{"compound": "gas-phase ion-pair formation e⁻ + BCl(OEt) → B(OEt)⁺ + Cl⁻ + e⁻", "method": "PBE0-D3(BJ)//ωB97X-D3(BJ)", "remark": "not checked against measurements", "thermochemical threshold energy at 0 K [eV]": 8.50}
{"compound": "dissociative electron attachment to gas-phase GaH(NH2) yielding H⁻ and Ga(NH2)", "method": "B2GP-PLYP-D3(BJ)//ωB97X-D3(BJ)", "remark": "not checked against measurements", "thermochemical threshold energy at 0 K [eV]": 0.74}
{"compound": "dissociative electron attachment to gas-phase C2F5Cl yielding Cl⁻ and C2F5", "system": "parent molecule: chloropentafluoroethane", "method": "PBE0-D3(BJ)//ωB97X-D3(BJ)", "remark": "not checked against measurements", "thermochemical threshold energy at 0 K [eV]": -0.01}
{"compound": "dipolar dissociation (DD) channel e⁻ + SiH2(CO) → H⁻ + [SiH(CO)]⁺ + e⁻ (gas phase)", "method": "B2GP-PLYP-D3(BJ)//ωB97X-D3(BJ)", "remark": "not checked against measurements", "thermochemical threshold energy at 0 K [eV]": 10.43}
{"compound": "reaction Hf(SiH3)4(g) + e⁻ → Hf(SiH3)3⁻(g) + SiH3(g)", "method": "ωB97M-V//ωB97X-D3(BJ)", "remark": "not checked against measurements; a ground state's spin is unsure; spin-contaminated", "thermochemical threshold energy at 0 K [eV]": 0.83}
{"compound": "gas-phase dissociative ionization e⁻ + GeH(OMe)2 → GeH(OMe)⁺ + OCH3 + 2 e⁻", "method": "r2SCAN-D4//ωB97X-D3(BJ)", "remark": "not checked against measurements", "thermochemical threshold energy at 0 K [eV]": 10.76}
{"compound": "gas-phase dissociative electron attachment e⁻ + SnMe3(NCO) → SnMe2(NCO) + CH3⁻", "method": "B2GP-PLYP-D3(BJ)//ωB97X-D3(BJ)", "remark": "not checked against measurements", "thermochemical threshold energy at 0 K [eV]": 2.94}
{"compound": "gas-phase dissociative ionization e⁻ + Mo(NtBu)Cl2 → MoCl2⁺ + NtBu + 2 e⁻", "method": "r2SCAN-D4//ωB97X-D3(BJ)", "remark": "not checked against measurements", "thermochemical threshold energy at 0 K [eV]": 13.38}
{"compound": "gas-phase dissociative electron attachment e⁻ + Ru(CO)4(CNMe) → Ru(CO)4⁻ + CNMe", "system": "CNMe: methyl isocyanide", "method": "r2SCAN-D4//ωB97X-D3(BJ)", "remark": "not checked against measurements", "thermochemical threshold energy at 0 K [eV]": -0.38}
{"compound": "gas-phase dissociative electron attachment e⁻ + tBuCHO → CH3C(CH2)(CH3)CHO⁻ (rearranged) + H", "system": "parent molecule: 2,2-dimethylpropanal", "method": "ωB97M-V//ωB97X-D3(BJ)", "remark": "not checked against measurements", "thermochemical threshold energy at 0 K [eV]": 3.23}
{"compound": "gas-phase dissociative electron attachment e⁻ + ScHEt2 → ScHEt⁻ + C2H5", "method": "PBE0-D3(BJ)//ωB97X-D3(BJ)", "remark": "not checked against measurements", "thermochemical threshold energy at 0 K [eV]": 2.07}
{"compound": "gas-phase EI fragmentation pathway InBr2 + e⁻ → InBr + Br⁺ + 2e⁻", "method": "CCSD(T)//ωB97X-D3(BJ)", "remark": "not checked against measurements", "thermochemical threshold energy at 0 K [eV]": 13.02}